[DFT (r2SCAN)] MnNiS4, sheet: highest spin moment of any atom = 3.042 μB
[DFT (r2SCAN)] V4NiGa (No. 65), (010) slab, 12.4 Å thin film: theoretical bandgap = 0.0 eV